Calculated properties

r²SCAN predicts that BaCsPO4 (P2_1/m) has a mean Cs Bader volume of 37.1 Å3, a mean Ba Bader volume of 24.9 Å3, a mean P Bader volume of 2.9 Å3 and a mean O Bader volume of 17.9 Å3.

r²SCAN predicts that Rh3UB (Pm-3m) has a mean U Bader volume of 18.4 Å3, a mean Rh Bader volume of 16.5 Å3 and a mean B Bader volume of 6.6 Å3.

r2SCAN+U predicts that Sr2InNpO6 (P21/c) has a mean Sr Bader volume of 16.7 Å3, a mean In Bader volume of 11.6 Å3, a mean Np Bader volume of 14.7 Å3 and a mean O Bader volume of 14.4 Å3.

r²SCAN predicts that MnCr2Mo3B4 (Amm2) has a mean Mo Bader volume of 12.6 Å3, a mean Cr Bader volume of 9.8 Å3, a mean Mn Bader volume of 9.4 Å3 and a mean B Bader volume of 8.9 Å3.

r2SCAN+rVV10 gives CuLa3N (P4/mbm) a mean La Bader volume of 25.4 Å3, a mean Cu Bader volume of 32.4 Å3 and a mean N Bader volume of 14.7 Å3.

r²SCAN gives primitive tetragonal Rh4LuB4 a mean Lu Bader volume of 13.0 Å3, a mean Rh Bader volume of 14.8 Å3 and a mean B Bader volume of 7.7 Å3.

r²SCAN gives TiZr2In2S6 (C2/m) a mean In Bader volume of 27.2 Å3, a mean Zr Bader volume of 12.7 Å3, a mean Ti Bader volume of 10.1 Å3 and a mean S Bader volume of 27.1 Å3.

r²SCAN predicts that Pd8Cr2As (Immm) has a mean Cr Bader volume of 11.0 Å3, a mean Pd Bader volume of 16.7 Å3 and a mean As Bader volume of 13.4 Å3.

r²SCAN gives Ta2TiSb (P4_2/mmc) a mean Ti Bader volume of 12.3 Å3, a mean Ta Bader volume of 18.1 Å3 and a mean Sb Bader volume of 23.9 Å3.

r²SCAN predicts that AuRu6Nb5 (Immm) has a mean Nb Bader volume of 12.8 Å3, a mean Ru Bader volume of 17.6 Å3 and a mean Au Bader volume of 18.7 Å3.

r²SCAN predicts that MoNb3Ta (P-1) has a mean Ta Bader volume of 18.3 Å3, a mean Nb Bader volume of 16.8 Å3 and a mean Mo Bader volume of 18.7 Å3.

r²SCAN gives Mg3PdO8B2 (C2/m) a mean Mg Bader volume of 4.6 Å3, a mean Pd Bader volume of 11.0 Å3, a mean B Bader volume of 1.5 Å3 and a mean O Bader volume of 13.4 Å3.

r²SCAN gives Rh4Ca3Sb4 (Immm) a mean Ca Bader volume of 13.3 Å3, a mean Rh Bader volume of 21.1 Å3 and a mean Sb Bader volume of 26.7 Å3.

r²SCAN predicts that Ni4Sc3As4 (Pm) has a mean Sc Bader volume of 10.7 Å3, a mean Ni Bader volume of 14.0 Å3 and a mean As Bader volume of 21.9 Å3.

r²SCAN gives UTh2Ca3N6 (C2/m) a mean Ca Bader volume of 12.9 Å3, a mean Th Bader volume of 19.4 Å3, a mean U Bader volume of 16.6 Å3 and a mean N Bader volume of 16.5 Å3.

r²SCAN gives Cu2TiZr3 (P4/mmm) a mean Zr Bader volume of 18.4 Å3, a mean Ti Bader volume of 16.6 Å3 and a mean Cu Bader volume of 19.0 Å3.

r²SCAN gives GaZn3Pt3 (R-3m) a mean Pt Bader volume of 20.3 Å3, a mean Zn Bader volume of 12.0 Å3 and a mean Ga Bader volume of 12.8 Å3.

r2SCAN+rVV10 predicts that CdLaCsS3 (Cmcm) has a mean Cs Bader volume of 38.5 Å3, a mean La Bader volume of 21.1 Å3, a mean Cd Bader volume of 19.4 Å3 and a mean S Bader volume of 34.6 Å3.

r²SCAN predicts that AlZnCuPd (P4mm) has a mean Pd Bader volume of 19.5 Å3, a mean Cu Bader volume of 15.1 Å3, a mean Zn Bader volume of 12.2 Å3 and a mean Al Bader volume of 6.8 Å3.

r2SCAN+rVV10 predicts that CsNaHfS3 (Cmcm) has a mean Cs Bader volume of 39.0 Å3, a mean Na Bader volume of 9.4 Å3, a mean Hf Bader volume of 13.6 Å3 and a mean S Bader volume of 35.5 Å3.

r²SCAN predicts that Y2ScPd3 (P-3m1) has a mean Y Bader volume of 15.1 Å3, a mean Sc Bader volume of 11.7 Å3 and a mean Pd Bader volume of 26.6 Å3.

r²SCAN predicts that Ni9HfSc2 (P6_3/mmc) has a mean Sc Bader volume of 10.4 Å3, a mean Hf Bader volume of 14.0 Å3 and a mean Ni Bader volume of 13.2 Å3.

r2SCAN+rVV10 predicts that In2KRbI4 (P2/m) has a mean Rb Bader volume of 29.6 Å3, a mean K Bader volume of 23.4 Å3, a mean In Bader volume of 33.4 Å3 and a mean I Bader volume of 57.4 Å3.

r2SCAN+rVV10 predicts that SnBi (C2/m) has a mean Sn Bader volume of 28.4 Å3 and a mean Bi Bader volume of 32.4 Å3.